Computed values

DFT (PBEsol) predicts that Cu diffusion along the coincidence interface of Ru(0001) with Si-terminated 3C-SiC(111) (matched at 4:3 surface cells, rotated by 30°, SiC strained by 1.4% and 1.4%) (remark: the same calculation in r2SCAN missed its lab check; an idealized interface; metastable, as the host can rebuild around the defect) has a Q along [2-1-10] (formation + migration) of 3.47 eV, a Q along [01-10] (formation + migration) of 3.47 eV, a change in diffusion activation energy from bulk to boundary (direction of lowest activation energy) of -1.55 eV and an activation energy in the easiest direction minus the bulk value, plus the segregation energy of -2.33 eV. DFT (r2SCAN) predicts that nickel at an interstitial site (Ni_i) in baddeleyite-type hafnium dioxide (net spin 0 μB at charge +2 and 1 μB at charge +1) (remark: such values missed their lab check) has a ΔE_rel at q = +2, initial geometry q = +1 of 1.18 eV, a mean number of phonons emitted (Huang–Rhys factor) on relaxing in charge state +2 from the charge +1 geometry of 23, an effective phonon energy at charge +2, +2/+1 configuration coordinate of 45 meV, a ΔE_rel at q = +1, initial geometry q = +2 of 1.19 eV, a mean number of phonons emitted (Huang–Rhys factor) on relaxing in charge state +1 from the charge +2 geometry of 26 and an effective phonon energy at charge +1, +2/+1 configuration coordinate of 41 meV. DFT (r2SCAN) gives Zr dissolved in trinickel silicide [Pm-3m] (rich limits set by the pure elements or spontaneous vacancies, ignoring other compounds) (remark: this method missed its lab check) an equilibrium E_a for Ni-vacancy-assisted diffusion from the ground-state site, Ni-rich of 4.20 eV and a Q (V_Ni mechanism, equilibrium, Si-rich, from the most stable site) of 1.65 eV. r2SCAN+rVV10//rev-vdW-DF2 gives the CHCHC–H bond-breaking step CH2CHC* → CHCHC* + H* on Al-terminated D023-ZrAl3(110) (remark: not checked against measurements) a reaction energy with each species adsorbed separately of 0.05 eV. DFT (LDA) gives monoclinic Hf0.5Zr0.5O2, space group P21/c, with Sn substituted on 6.25% of the cation sublattice (clamped to the polar phase's (111) plane at +2% biaxial strain, in its own lowest orientation, one quasi-random Hf15Zr15Sn2O64 cell) (remark: not checked against measurements) a shortest pseudocubic lattice parameter of 4.907 Å, an intermediate pseudocubic lattice parameter of 5.062 Å and a longest edge of the pseudocubic cell of 5.277 Å. r2SCAN+rVV10 gives a C atom (bonded to 3 H and C; one of 6 alike) of intact adsorbed SiH2(NHtBu)2 on hydroxylated (-111) surface of monoclinic ZrO2 with 4.5 bridging OH groups per nm² (coverage 0.75 per nm²) (remark: a bond of the surface opens) a C–H bond length of 1.09 Å, a r(C-C) of 1.53 Å and a vertical distance above the highest heavy atom of the adsorbate-free surface of 2.3 Å. r2SCAN with semicore states gives a Ga atom (bonded to 4 O at 1.84 to 1.96 Å) in non-crystalline Ga2O3 (defect-free, quenched sample 5) (remark: such values missed their lab check; a learned potential made the glass) a ⁷¹Ga quadrupolar coupling constant C_Q of 18.2 MHz. harmonic transition-state theory on optB88-vdW//rev-vdW-DF2 predicts that the reaction Rh(EtCp)(chd)* + O* → Rh(cyclo[CH2CHCHCHCHCH])(EtCp)* + OH* on Rh(111) precovered with 7.6 O per nm² (1.57 nm² cell, chd: 1,3-cyclohexadiene) (remark: the same calculation in rev-vdW-DF2 missed its lab check on clean surfaces' barriers; the layer rearranges into a lower form than its reference; includes a transfer of charge that depends on the cell, and is probably overstated; the layer has a lower arrangement that the search missed; the search may have missed a lower arrangement of the layer; may be too fast, as any rise to the separated fragments isn't counted) has a log10 k_fwd (s⁻¹ per site, unit coverages) at 200 °C of 6.7, a log10 k_fwd (s⁻¹ per site, unit coverages) at 300 °C of 7.7 and a log10 k_fwd (s⁻¹ per site, unit coverages) at 400 °C of 8.5. RPBE//r2SCAN+rVV10 gives the ligand transfer F* + SOCl2 → Cl* + SOFCl, which hands Cl to a top Ga atom (originally bonded to 5 F) on GaF3(01-12) at its fivefold site (2.01 nm² cell) (remark: not checked against measurements) a most strongly bound state energy found, relative to the isolated reactants of -0.25 eV. r2SCAN+rVV10 predicts that a Si atom (in C4H13N2Si; bonded to H and 2 N, and to O of the surface) of the adsorbed product of the step O-H* + SiH(NMe2)3 → O-SiH(NMe2)2* + HNMe2 on In2O3(111) (bixbyite, hydroxylated, bridging OH: 3.4 nm⁻²) (coverage 0.56 per nm²) (remark: the product may have lower forms) has a Si–H bond length of 1.49 Å, a shortest Si–N bond length of 1.70 Å, a longest Si–N bond of 1.81 Å, a distance from adsorbate Si to the bonded surface O atom of 1.60 Å and a vertical distance above the highest heavy atom of the adsorbate-free surface of 1.3 Å. HSE06 on r2SCAN geometries gives an In atom (bonded to 5 O; 3.03 Å from the defect) at interstitial H (charge +1; as a hydroxyl; nearest metals In at 2.6 Å, In at 2.6 Å, Zn at 2.7 Å, Zn at 2.7 Å and In at 3.0 Å) in amorphous In-Ga-Zn-O (In:Ga:Zn = 5:1:6) (remark: such values missed their lab check, which had only other elements; a learned potential made the glass) a ¹¹⁵In NQCC (C_Q) of 332 MHz. ωB97M-V//r2SCAN+rVV10 with a CCSD(T) cluster correction predicts that the reaction B(C2H5)2* → BH(C2H5)* + C2H4(g) (β-hydride elimination; the group's β H atom goes to the B atom that bore the alkyl) at the two atoms of one dimer (Ge-B(C2H5)2 and Ge-H) on otherwise hydrogen-terminated Ge(001) 2x1 surface (2.56 nm² cell) (remark: not checked against measurements; a lower path may exist; no saddle was found) has an activation barrier of 1.61 eV.